Calculated properties

Within r²SCAN+rVV10, Pd₃Fe₇ (space group C2/m) (FM state) is found to have a calculated band gap of 0.00 eV.